## Pt2S3 [Pmmn]
r²SCAN+rVV10 results
magnetic moment: 0.00 μB per atom